DFT results

HSE06 predicts that LaSbO4 in C2/c, no. 15 has a mean interatomic distance between antimony and its 6 nearest neighbouring atoms of 2.018 angstrom. Stillinger-Weber (force field) gives Cd3Hg2S4Se in I-4m2, no. 119 a modulus of rigidity (Hill average) of 31.97 GPa, a Hill-averaged Young's modulus of 81.53 GPa, a c11 of 106.2 GPa, a c12 of 31.28 GPa, a c13 of 43.27 GPa and a c33 of 95.73 GPa. HSE06 predicts that SrNiAl2 in R-3m, no. 166 has a calculated Eg of 0.0 eV. rev-vdW-DF2 predicts that Al4S4TeSe in Cm, no. 8 has a mean atomic volume of 22 Å³ per atom. PBEsol predicts that the (110) surface of MnCo5 in P4/mmm (3.4 Å film) has an E_surf of 2.9 J/m². revTPSS gives Ni7Ge in P-6m2, no. 187 (remark: doubtful: it includes the strain energy of another functional's geometry) a formation energy from the elements of -0.1 eV/atom. r2SCAN+rVV10 predicts that a neutral C interstitial in ZrCo3Si2 in P6/mmm (36-atom cell, from the pure elements) has an E_f of 1.5 eV. r2SCAN+SOC predicts that a (10-10) slab of CaIr2RhAl4 in R-3m, no. 166 (thickness t = 6.1 Å) has a work function Φ of 3.0 eV. PBEsol gives a (010) slab of LaNiO3 in C2/c, no. 15 (thickness t = 5.4 Å) an E_surf of 1.1 J/m². BLYP+D3(BJ) predicts that a neutral Sr vacancy in Sr2InSbO6 in C2/m (30-atom cell) has a net spin magnetic moment per cell of 1.999 Bohr magnetons and a maximum spin magnetic moment on a single atom of 0.333 Bohr magnetons. HSE06 gives a (001) slab of Y2C in Fd-3m, no. 227 (thickness t = 5.1 Å) (remark: doubtful) a calculated minimum vertical band gap of 0.254 eV. WC gives In substituting for Zn (In_Zn) in stannite-type Cu2ZnSiSe4 (sublattice concentration 1/4) a calculated highest occupied to lowest unoccupied eigenvalue gap of 0.000 eV. LAK gives a (010) slab of orthorhombic ZnGeN2 in Pna2_1, no. 33 (thickness t = 6.4 Å) an ionization potential (IP) of 6.2 eV. PBEsol gives ScAl5N6 in P31m, no. 157 a lowest zone-center optical phonon frequency (negative if imaginary) of 222.1 cm-1. r²SCAN predicts that Au substituting for Rh (next to 12 Nb and 2 Rh) in Nb13Rh3 in Amm2 (1 in 6) has a substitution energy of 0.7 eV. LDA gives a (100)-oriented film of YMnSiN (thickness t ≈ 7 Å (ordered-cell indices)) a work function Φ of 3.8 eV. EAM (force field) predicts that the (311) surface of L12 Pt3Ag in Pm-3m (4.8 Å film) has an E_surf of 1.9 J/m². r²SCAN gives HfSn2SiO8 in I-4m2, no. 119 a unit cell dimension a of 6.705 angstrom and a unit-cell edge length c of 6.360 angstrom. HSE06 gives a (010) slab of ZrTi4Mn in C2/m, no. 12 (thickness t = 8.9 Å) a calculated Eg of 0.0 eV. HSE06 predicts that a (0001)-oriented film of Co2Se3 (thickness ≈ 10 Å) (remark: doubtful: the cell's symmetry or starting geometry may have kept it from a lower structure) has an ionization potential (IP) of 4.9 eV. r²SCAN predicts that Hf2WPt in Cmmm has a ΘD (elastic) of 257.8 K. r²SCAN predicts that the (0001) surface of Rb2HfCl6 in R-3 (11.6 Å film) has an E_vac − E_CBM of 2.6 eV. HSE06 gives neutral vanadium on the Sb site (next to 10 Ti) in Ti10VSb5 in C2, no. 5 (32-atom supercell) an electronic density of states near the Fermi level (within about 0.4 eV) of 0.625 states/eV per atom. PBEsol gives N substituting for C (4-fold site) in SnSi7C2Ge6 in Cm (1 in 6) (remark: doubtful) a substitution energy of -0.7 eV.